At the r²SCAN level, an In atom (bonded to 5 O; 2.85 Å from the defect) at interstitial H (charge -1; as a hydroxyl; nearest metals In at 2.6 Å, Zn at 2.8 Å, In at 2.8 Å, In at 2.9 Å and In at 3.0 Å) in amorphous multicomponent oxide with In, Ga and Zn cations in a mole ratio of 3:1:1 (remark: such values missed their lab check, which had only other elements; a learned potential made the glass; it may ionize in a larger cell; metals trap two of the electrons, and in HSE06 such forms are almost never as stable as charge +1; includes a lasting rearrangement of the glass) shows a ¹¹⁵In NQCC (C_Q) of -303 MHz and an electric field gradient asymmetry parameter of 0.32. At the r²SCAN+rVV10 level, a gain peak (mostly the symmetric C-H stretch of CH3 bonded to N) in the infrared difference spectrum (after less before, reacting groups only, field normal to the surface, 20 cm-1 line width) of the step Al-O-H* + Hf(NMe2)4 → Al-O-Hf(NMe2)3* + HNMe2 (earlier: AlMe3 monomer binds at O-H and loses Me as CH4, then H2O replaces the grafted group's Me with OH, releasing CH4 (twice)) on OH-terminated α-cristobalite SiO2(101) with 4.9 single Si-OH groups per nm² (cell area 1.6 nm²) (remark: such values missed their lab check in r2SCAN+rVV10; the product may have lower forms) shows a harmonic normal-mode frequency of 2939 cm⁻¹. According to rev-vdW-DF2, the band of the Hf-N stretch of NH bonded to C and Hf (mixed with the skeletal bend at C bonded to two C and N; skeletal bend at Hf bonded to N and six O; the lower in wavenumber of 2 such; one mode per cell) at the reacting site after the step OH* + aniline → NHPh* + H2O on hydroxylated m-HfO2(-111) surface (OH coverage: 2.3 nm⁻² terminal, 2.3 nm⁻² bridging) (cell area 1.3 nm²) (remark: the product may have lower forms) has a mean bond length ⟨r⟩ of the stretching bonds of 2.143 angstrom. According to DD-r²SCAN, Y on Al's site next to interstitial N in wurtzite AlN (space group P63mc) (in its lowest form at each charge) (remark: not checked against measurements) has a charge-state transition level (0/−1) referenced to the VBM of 3.13 eV, a pressure coefficient of ε(0/-1) − EV of 4 meV/GPa and a pressure coefficient of EC − ε(0/-1) of 40 meV/GPa.